Computed values

Compound  Space group  Theory  Remark  Formation energy [eV per atom]  experiment
ScCl  R-3m  RPBE//rev-vdW-DF2  not checked against measurements; open d shells are described poorly without a U  -1.4  -
CuAl₂  I4/mcm  RPBE on rescaled r2SCAN geometries  -  -0.1  formation enthalpy = -9.75 kcal/mol (298 K)
NaCl-type RhH  -  RPBE//rev-vdW-DF2  not checked against measurements  0.1  -
fluorite-type ScH2  Fm-3m  rev-vdW-DF2  not checked against measurements  -0.7  formation enthalpy = -200 kJ/mol